{"formula": "near-interface C dangling bond with three Si neighbours in SiO2 on the polar 4H-SiC surfaces", "case": "0.8 Å into the 4H-SiC from interface 2, the C face, (000-1), of 4H-SiC against SiO2, total charge +1, reaction: among the atoms of C-H + H on an anion, a step that breaks C-H and C-H and forms H-H", "xc": "r²SCAN", "remark": "one path at one site in one model; the same calculation in HSE06 missed its lab check", "energy of the initial state relative to the neutral dangling bond alone, H2 in the gas and a hole at the valence edge of 4H-SiC [eV]": -1.34}